formula; system; theory; remark; equilibrium charge state with E_F = E_VBM of GaN [e]; charge state with the lowest formation energy for E_F at the CBM of GaN [e]
N vacancy near the interface of a Si₃N₄ layer on the polar faces of GaN; 1.4 Å into the amorphous Si3N4 from interface 2, the N face, (000-1), of GaN against Si3N4; HISS; "one site in one model; shallow levels aren't counted"; 1; -1